Calculated properties

crystal & symmetry & case & theory & result \\
\hline
BaTaO$_{3}$ & Pm-3m & - & revPBE & Poisson's ratio ν$_{H}$ in the Hill approximation 0.272; aggregate compressional wave velocity V$_{P}$ 5.782 km s⁻¹; isotropic aggregate V$_{S}$ 3.238 km s⁻¹; Debye temperature from elastic constants 443.0 K \\
NbMoNi$_{4}$Al$_{2}$ & P4/mmm & +4.5% shear deformation between [001] and [100] & DFT (LDA) & electronic DOS in a window of about ±0.2 eV centered on the Fermi energy 0.619 states/eV per atom \\
Tl$_{4}$O$_{3}$ & - & 2D sheet, biaxially strained in plane by +1% & DFT (LDA) & theoretical bandgap energy 0.99 eV \\
ordered Cd$_{0.8}$Zn$_{0.2}$O & I4/m & - & MACE-MPA-0 (machine-learned potential) & softest optical mode frequency at q = 0 (negative if unstable) -74.36 cm⁻¹ \\